With optB88-vdW//r2SCAN+rVV10, we obtain for MoCl5 adsorbed on a full inhibitor layer of bis(dimethylamino)dimethylsilane (bound by SiMe2(NMe2)2 → SiC6H17N2* + ½ H2; 1.9 per nm²), less one molecule per cell, on bare Ru(0001) surface (1.57 nm² cell) (remark: not checked against measurements) a molecular adsorption energy (negative if bound) of -5.28 eV. Calculations on interstitial In in diamond cubic Si (Fd-3m) (in the lowest form on its migration path) with r²SCAN (remark: a rival form or path lies close; this method missed its lab check) yield a charge-state +1 relaxation volume, Fermi level pinned to the valence band edge of 20.8 Å3 and a relaxation volume of the defect with charge +1, electron chemical potential at the CBM of 18.0 Å3. With DFT-LDA, we obtain for wurtzite GaN with Mg on 16.7% of the cation sites and Ti on 16.7% of the cation sites ((0001) film at 0% biaxial strain, one quasi-random Ga32Mg8Ti8N48 cell) (remark: not checked against measurements) an ε_11^S (static, ⊥ c) of 11.16 and a static relative permittivity ε_r along c at constant strain of 12.98. Calculations on a surface O atom (bonded to H and 2 Al, and to Hf of the adsorbate; donating 2 H bonds to O; level with the adsorbate-free surface's top heavy atom) beside the adsorbed product of the step O-Hf(NEtMe)3* + H2O → O-Hf(NEtMe)2(OH)* + HNEtMe (earlier: Hf(NEtMe)4 binds at O-H and loses NEtMe as HNEtMe) on hydroxylated α-Al2O3(0001) slab carrying 15.3 bridging OH groups per square nanometer of surface (coverage 0.73 per nm²) with r2SCAN+rVV10 (remark: the product may have lower forms) yield an oxygen–hydrogen bond length of 0.98 Å, a shortest O-Al bond distance of 1.83 Å, a longest O–Al bond length of 2.04 Å, an O–Hf(ads) bond length of 2.34 Å and a shortest H···acceptor distance for H-bonds donated to O of 2.02 Å.